Computed values

At the r2SCAN+rVV10 level, the band of the O-H stretch of hydrogen-bonded OH bonded to Si (the lower in wavenumber of 2 such; one mode per cell) at the reacting site after the step O-MoCl4* + H2O → O-MoCl3(OH)* + HCl (earlier: MoCl5 binds at O-H and loses Cl as HCl) on α-cristobalite SiO2(101) with 4.9 single silanols per nm² (1.6 nm² cell) (remark: the product may have lower forms) shows a mean length of the stretching bonds of 0.973 Å, a Cartesian force constant between the bond's two atoms (along the bond) of 43.5 eV/Å² and a hydrogen-bond length from H to Cl of 2.23 Å.